First-principles data

At the r2SCAN+rVV10 level, Ba₂MgGe₂O₇(001) (P4̄2₁m) shows an ionization energy of 3.5 eV.

According to r2SCAN+rVV10, ordered In₀.₅Ga₀.₅As(010) (Pca2₁) has an ionization energy of 5.2 eV.

At the r2SCAN level, ordered Sc₀.₈In₀.₂N(310) (I4/m) shows an ionization energy of 4.0 eV.

At the r2SCAN+U+rVV10 level, Ca₂Cu(PO₄)₂(001) (C2/m) shows an ionization energy of 7.0 eV.

At the r2SCAN level, the (110) surface of MnAl2GeN4 (Pmn21) shows an ionization energy of 4.4 eV.

According to r2SCAN+rVV10, the (110) face of Mg₂HfO₄ (magnesium hafnium oxide) (P4₁22) has an ionization energy of 6.0 eV.

According to r2SCAN, the (010) surface of ZrSn3O8 (Cmmm) has an ionization energy of 7.7 eV.

According to r2SCAN, Pb₃Ge₂Se₆(011̄2) (R3̄c) has an ionization energy of 5.8 eV.

At the r2SCAN level, the (110) surface of BaNbF7 (Pa-3) shows an ionization energy of 9.0 eV.

At the r2SCAN level, MgB₂C₂(100) (Pnnm) shows an ionization energy of 2.5 eV.

According to r2SCAN+rVV10, the (110) face of Mg₂HgTe₃ (magnesium mercury telluride) (Cmc2₁) has an ionization energy of 5.9 eV.

According to r2SCAN+rVV10, the (112̄0) face of Rb₃AuSe₂ (rubidium gold selenide) (R3̄c) has an ionization energy of 2.9 eV.

According to r2SCAN, KTiO(OH)₃(101̄1) (R3̄) has an ionization energy of 5.9 eV.

At the r2SCAN level, the (110) surface of Cu2TiO3 (P4/mmm) shows an ionization energy of 5.2 eV.

According to r2SCAN, UB₄O₈(310) (C2/c) has an ionization energy of 5.4 eV.

According to r2SCAN, the (0001) surface of LiAlC (R-3m) has an ionization energy of 2.6 eV.

According to r2SCAN, the (01-12) surface of Ca3IrO6 (R-3) has an ionization energy of 4.3 eV.

According to r2SCAN+rVV10, Sb₂SeS₂(0001) (R3̄m) has an ionization energy of 5.9 eV.

According to r2SCAN, NaYSiO₄(010) (Pnma) has an ionization energy of 5.7 eV.

According to r2SCAN+rVV10, the (0001) surface of CsAcO2 (R-3m) has an ionization energy of 2.1 eV.

At the r2SCAN+rVV10 level, defect chalcopyrite ZnIn₂Se₄(100) shows an ionization energy of 6.1 eV.

According to r2SCAN+rVV10, CdVO₃Cl(100) (Pnma) has an ionization energy of 6.8 eV.

At the r2SCAN level, scheelite DyVO₄(001) (remark: 4f levels left out) shows an ionization energy of 7.6 eV.

At the r2SCAN level, the (001) face of Zn₂VO₄ (zinc vanadium oxide) (Imma) shows an ionization energy of 5.3 eV.